ωB97M-V/SMD//B3LYP-D4 run on NH4⁺-assisted W–O cleavage by aqueous HF2⁻ in the WO2(OH)-OWO2OH model of WO3, alternative to the lowest reaction path found, bond from metal to entering group formed first, 3 extra explicit waters, c(etchant) = 1 mol/L, etchant fragments already together (remark: this method missed its lab check; the metal has fewer neighbors than in many solids, so may react far more easily than its film; the metal may hold too few waters; ωB97M-V's barriers on metals are below measured ones; forms with a further bridge, which can be much lower, were left out) finished: free energy of activation ΔG_act (25 °C, max. rise from reactants or any prior minimum) = 51.2 kJ/mol
PBE0-D3(BJ)/SMD//B3LYP-D4 run on SiF3–CH3 + F⁻(aq) (Si–C cleavage, low-k OSG cluster model), extra explicit waters: 2, etchant: 1 M, mechanism: associative, path: alternative to the lowest found (remark: this method missed its lab check; rough, as a constrained structure stands in for a saddle) finished: free energy of activation ΔG_act (25 °C, max. rise from reactants or any prior minimum) = 127.0 kJ/mol